We ran PBEsol ΔSCF on HSE06 geometries on an O atom (bonded to 3 Al at 1.80 to 1.88 Å; 2.5 Å from the defect's centre; 1.9 Å into the amorphous Al2O3 from the interface) at an O vacancy (charge 0; 1.0 Å into the amorphous Al2O3 from the interface) in a stack of amorphous Al2O3 on β-Ga2O3(-201) (remark: atoms' shifts narrowly missed their lab check; one small model of the interface; the glass has partly ordered) and found that its change in the same atom's O 1s binding energy on introducing the defect is 0.07 eV, its initial-state O 1s binding energy shift relative to the same atom in the defect-free structure is 0.33 eV and its final-state contribution to the O 1s core-level shift relative to the same atom without the defect is -0.26 eV.
When a C atom (in C4H10AlO; bonded to 3 H and Al) of the adsorbed product of the step AlMe2(OiPr) → AlMe(OiPr)* + Me* on bare β-Si3N4(0001) (coverage 0.67 per nm²) is calculated with PBEsol ΔSCF on r2SCAN+rVV10 geometries (remark: its lab check passed, but had no case like this; the surface is metastable, as it has a lower form; the product may have lower forms), the C 1s BE (vs. E_vac of the adsorbate-free surface, one-point calibration to experiment) is 288.98 eV.
We ran rev-vdW-DF2 on Ir(100) with adsorbed NO (remark: this method missed its lab check) and found that its ΔE_ads (negative for stable adsorption) is -2.60 eV and its formation energy relative to NH3(g), H2O(g) and H2(g) is 1.61 eV.
We ran r2SCAN+rVV10 with HSE06 band edges + a polaron self-interaction correction on Li on Mg's site in MgZnSe2 in P-4m2 (an ordered alloy) (remark: a charge may not be stable; the host's gap may be too narrow; this method missed its lab check) and found that its acceptor ionization energy (-1/0) is 0.61 eV and its (-1/0) defect level below the bottom of the conduction band is 2.33 eV.
We ran r2SCAN + a Boltzmann size-effect model on Rh3Li in No. 44 ((001) surface orientation, in-plane transport direction orthogonal to [100], no grain boundaries, purely diffuse surface scattering) (remark: not checked against measurements; its bulk resistivity comes from a calculation that missed its lab check) and found that its electrical resistivity at T = 295 K for a square cross-section interconnect line with 5 nm width is 34.7 μΩ·cm, its electrical resistivity at T = 295 K for a square cross-section interconnect line with 10 nm width is 26.8 μΩ·cm and its electrical resistivity at T = 295 K for a square cross-section interconnect line with 20 nm width is 22.6 μΩ·cm.
When the reaction Cu(hfac)2(g) + 21/8 O2(g) → Cu(s) + 5/2 CF4(g) + 7/4 CO2(g) + 23/4 CO(g) + 2 HF(g) (hfac: hexafluoroacetylacetonate) is calculated with ωB97M-V with measured sublimation enthalpies (remark: this method missed its lab check), the ΔH(298 K) of reaction is -10.43 eV.
When the Si–vacancy complex (Si_B–V_B) in hexagonal boron nitride (at the measured lattice, charge -2, atom: N with 2 B at 1.42 to 1.59 Å and 1 Si at 1.64 Å, part of the defect) is calculated with DFT (r2SCAN), the ground-state q_Bader(N) is -2.22 e and the Δq_Bader(N) relative to the pristine bulk is 0.00 e.
When a Si atom (bonded to 3 Si at 2.36 to 2.38 Å and 1 Ge at 2.42 Å; 5.6 Å from the defect's centre; 1.7 Å into the Si0.75Ge0.25 from the Si0.75Ge0.25/SiO2 interface at the channel's upper face) at interstitial H (charge 0; spin moment 1 μB; 1.4 Å into the amorphous SiO2 from the Si0.75Ge0.25/SiO2 interface at the channel's upper face) in a stack of HfO2/SiO2 on s-Si0.75Ge0.25(001) (pseudomorphic to Si) is calculated with PBEsol ΔSCF on HSE06 geometries (remark: atoms' shifts narrowly missed their lab check; one small model of the interface; the alloy is an ordered stand-in; the mean of any spin-split line; the frozen core made Si's shifts 12% too large in test molecules), the change in the same atom's Si 2p binding energy on introducing the defect is -0.03 eV.
When the surface reaction Al(CH3CH(CH2)CH3)F(ads) → AlF(ads) + CH3CH(CH2)CH3(ads) on aluminum-terminated Ni2Al3(10-11) is calculated with rev-vdW-DF2 (remark: this method missed its lab check), the forward activation barrier from the adsorbed reactant is 0.70 eV.
When the gas-phase dissociation SeMe(OSiMe3) → Se(OSiMe3) + CH3 is calculated with B2GP-PLYP-D3(BJ)//ωB97X-D3(BJ) (remark: not checked against measurements), the bond cleavage energy at 0 K is 2.48 eV.
We ran optB88-vdW//rev-vdW-DF2 on TiI4(ads) on Al3Ti(110) (Al-term., 3.6 CH3CH(CH2)CH3/nm² preadsorbed) (cell cross-section 1.4 nm^2) (remark: the same calculation in rev-vdW-DF2 missed its lab check on clean surfaces; it may split as it lands; it binds differently on the clean surface) and found that its E_ads − E_ads(clean surface), positive if weaker is 1.35 eV.
When the etch step (*N)(*O)2Si(OH) + H2O(g) + H2O(g) → (*N)(*O)Si(OH)2 + *OH + H2O(g) (H2O breaking the Si-O back bond, with a second H2O as the proton's relay) on a-Si2N2O (1.7 NH2 nm⁻², 3.4 OH nm⁻², 3.4 NH nm⁻²) (initial coordination shell of the reacting Si: 3 O at 1.62, 1.63 and 1.63 Å plus 1 N at 1.71 Å, scissile bond 1.63 Å, supercell area 1.18 nm²) is calculated with r2SCAN+rVV10 (remark: this method missed its lab check on barriers; its edge-sharing tetrahedra may be unusually reactive; one patch of a glass that a learned potential made; one site of one small amorphous model; the surface is metastable, as it has a lower form), the activation energy from the adsorbed state is 1.09 eV, the barrier height relative to the separated reactants is -0.51 eV and the reverse activation barrier with respect to the adsorbed final state is 0.54 eV.